Calculated properties

Compound, Space group, System, Method, Result
cubic diamond (C), -, "substitutional Ce dopant, neutral", r2SCAN, Ce self-force constant (same in all directions) 33.7 eV/Å²
alpha-Al2O3, R-3c, "Ce-on-Al substitution, charge +1", r2SCAN, on-site IFC of Ce (softest axis) 17.0 eV/Å²; intermediate principal value of the onsite force-constant tensor Φii of the cerium atom 36.0 eV/Å²; on-site force constant of Ce along the stiffest direction 36.0 eV/Å²